Simulation summary

RbHgF<sub>5</sub> (C2/m, monoclinic) by r²SCAN -> elastic constant (C44) 7.9 GPa, elastic constant (C55) 9.0 GPa, elastic constant (C66) 8.1 GPa, elastic constant (C15) -1.6 GPa, elastic constant (C25) 0.3 GPa, elastic constant (C35) -0.3 GPa
ZnCrF<sub>5</sub> (C2/c, monoclinic) by r2SCAN+U (remark: elastically unstable) -> elastic constant (C44) 1.2 GPa, elastic constant (C55) 59.3 GPa, elastic constant (C66) 11.8 GPa, elastic constant (C15) 42.2 GPa, elastic constant (C25) -6.8 GPa, elastic constant (C35) -10.4 GPa
Cs<sub>3</sub>PaTe<sub>4</sub> (Cmmm, orthorhombic) by r2SCAN+rVV10 -> elastic constant (C11) 29.3 GPa, elastic constant (C12) 16.5 GPa, elastic constant (C13) 17.8 GPa, elastic constant (C22) 28.3 GPa, elastic constant (C23) 8.0 GPa, elastic constant (C33) 35.4 GPa
BaAl2Se2S2 (Cccm) by r2SCAN+rVV10 -> elastic constant (C44) 17.4 GPa, elastic constant (C55) 21.0 GPa, elastic constant (C66) 22.0 GPa
C<sub>20</sub>H<sub>14</sub>O<sub>10</sub>Zn (P-1, triclinic) by r2SCAN+rVV10 -> elastic constant (C44) 5.0 GPa, elastic constant (C55) 13.6 GPa, elastic constant (C66) 13.4 GPa, elastic constant (C14) 2.5 GPa, elastic constant (C15) -1.9 GPa, elastic constant (C16) -8.8 GPa
MnIn<sub>2</sub>CrO<sub>6</sub> (P1, triclinic) by r2SCAN+U -> elastic constant (C24) 17.1 GPa, elastic constant (C25) -9.3 GPa, elastic constant (C26) 0.1 GPa, elastic constant (C34) 13.8 GPa, elastic constant (C35) -5.7 GPa, elastic constant (C36) 0.8 GPa
MnGaSi (I4/mmm, tetragonal) by r²SCAN -> elastic constant (C11) 272 GPa, elastic constant (C12) 107 GPa, elastic constant (C13) 86.2 GPa, elastic constant (C33) 277 GPa, elastic constant (C44) 68.9 GPa, elastic constant (C66) 142 GPa
Ba<sub>5</sub>AgZn<sub>4</sub> (P4/mmm, tetragonal) by r²SCAN -> elastic constant (C11) 40.8 GPa, elastic constant (C12) 14.3 GPa, elastic constant (C13) 14.2 GPa, elastic constant (C33) 40.2 GPa, elastic constant (C44) 15.6 GPa, elastic constant (C66) 16.7 GPa
Sc<sub>4</sub>RuIr<sub>2</sub> (R-3m, rhombohedral) by r²SCAN -> elastic constant (C11) 193 GPa, elastic constant (C12) 95.3 GPa, elastic constant (C13) 108 GPa, elastic constant (C33) 174 GPa, elastic constant (C44) 60.6 GPa, elastic constant (C14) 21.4 GPa
C<sub>12</sub>H<sub>28</sub>N<sub>6</sub>NiO<sub>6</sub> (P-1, triclinic) by r2SCAN+rVV10 -> elastic constant (C24) -0.3 GPa, elastic constant (C25) 0.0 GPa, elastic constant (C26) 0.9 GPa, elastic constant (C34) -4.9 GPa, elastic constant (C35) -2.5 GPa, elastic constant (C36) -0.3 GPa
BaAl2As2 (P21/c) by r2SCAN+rVV10 -> elastic constant (C11) 83.8 GPa, elastic constant (C12) 17.4 GPa, elastic constant (C13) 36.1 GPa, elastic constant (C22) 70.7 GPa, elastic constant (C23) 35.5 GPa, elastic constant (C33) 77.5 GPa
Cu2NiO4 (C2/m) by r2SCAN+U (remark: elastically unstable) -> elastic constant (C46) -14.5 GPa